Simulation summary

| formula | system | theory | remark | result |
|---|---|---|---|---|
| interstitial S beneath the Si-terminated (101̄1) surface of hexagonal MoSi₂ | S in its lowest-energy position at depths up to 2.15 Å, 1.4 atoms nm⁻² | rev-vdW-DF2 | a host atom moved far off its site; metastable, as a structure with a displaced host atom lies over 1 eV lower | vertical offset of S above the highest atoms of the clean substrate -2.52 angstrom; shortest d(S–Mo) 2.25 angstrom; shortest d(S–Si) 2.27 angstrom; net Bader charge of S -1.27 e |
| atomic S on the Al-terminated Al3Ti(110) surface | 1.4 S atoms/nm², most stable site | rev-vdW-DF2 | - | vertical offset of S above the highest atoms of the clean substrate 1.25 angstrom; shortest d(S–Al) 2.25 angstrom; shortest d(S–Ti) 2.63 angstrom; net Bader charge of S -1.44 e |